| compound | system | method | remark | ⁶⁷Zn quadrupole coupling C_Q (eQV_zz/h) [MHz] |
|---|---|---|---|---|
| low-density a-InGaZnO4 model with ρ = 4.75 g·cm⁻³ | Zn atom (bonded to 4 O; 2.41 Å from the defect) at interstitial H (charge +1; as a hydroxyl; nearest metals Zn at 2.4 Å, In at 2.5 Å, Zn at 2.8 Å, Zn at 2.9 Å and Ga at 3.2 Å) | LAK on r2SCAN geometries | such values missed their lab check; a learned potential made the glass; includes a lasting rearrangement of the glass | -29.6 |